Simulation summary

DFT-r2SCAN gives Ni9 Sn1 (space group P4/m, No. 83) a maximum atomic magnetic moment μ_max of 0.77 Bohr magnetons, a volume magnetization μ_0M of 0.51 T, a magnitude of the spin polarization at the Fermi level of 73 % and an E(lowest non-FM order) − E(FM) of 28 meV per magnetic atom.
DFT-r2SCAN gives Nb5Si2 (space group P-1) a mass density of 7.21 g/cc, a signed distance to the hull of all other phases (positive above) of 208 meV/atom, an atomization energy per atom of 6.28 eV/atom and a DOS(E_F) of 0.72 per eV per atom.
r2SCAN+rVV10 predicts that Ag2 Cu1 Te4 V1 (space group P4̄2m, No. 111) has a B_0 of 26 GPa.
DFT-r2SCAN predicts that Y4Sc6Zr4Rh9B22 (space group P6/mmm) has a mass density of 6.54 g/cc, a signed distance to the hull of all other phases (positive above) of 31 meV/atom, an atomization energy per atom of 6.41 eV/atom and a DOS(E_F) of 0.26 per eV per atom.
DFT-r2SCAN gives Ge3 N3 Y1 (space group P1, No. 1) a mass density of 5.35 g/cc, a signed distance to the hull of all other phases (positive above) of 110 meV/atom, an atomization energy per atom of 4.84 eV/atom and a DOS(E_F) of 0.05 per eV per atom.
r2SCAN+rVV10 predicts that BiB2Se6 (space group P42/mnm) has a magnetic moment per atom of 0.00 μ_B/atom.
r2SCAN+U predicts that Ag2 Fe2 O5 Zr1 (space group P1̄, No. 2) has a computed bandgap of 0.00 eV.
r2SCAN+U gives O5 Ti1 V2 (space group C2/c, No. 15) (remark: the magnetic order is undecided) a magnetic moment per atom of 0.50 μ_B/atom.